Task: estimate the r2SCAN result for S substituting for Al at the coincidence interface of Al3Sc(111) with Si-terminated 3C-SiC(111) (Γ = 1/1.16 atoms/nm², 4:13 interface supercell, twisted by 13.9°, SiC lattice strained 4.1% and 4.1%) (remark: not checked against measurements; an idealized interface, with no sites tried inside the SiC; the conductor would break within itself first; includes a transfer of charge that parted faces wouldn't have).
Answer: free-surface segregation energy E_seg^FS (solute on the SiC fracture surface, referenced to a substitutional site in bulk Al3Sc, negative if bound) -1.58 eV

Task: estimate the r2SCAN result for Cl substituting for Sc at the coincidence interface of Al3Sc(111) with O-terminated α-quartz SiO2(0001) (one solute atom per 0.87 nm², matched at 3:4 surface cells, rotated by 30°, SiO2 strained by 1.7% and 1.7%) (remark: not checked against measurements; an idealized interface, with no sites tried inside the SiO2; the partner has distorted; a lower structure may exist; the conductor would break within itself first; the fracture surfaces are metastable; the bare oxygen-rich face may have a lower form).
Answer: free-surface segregation energy from a substitutional site in bulk Al3Sc (negative if bound), solute on the Al3Sc fracture surface -5.11 eV